Simulation summary

PBEsol predicts that Si: silicon with 4 H added, structure d17113 has an energy relative to the initial configuration of -0.23 eV.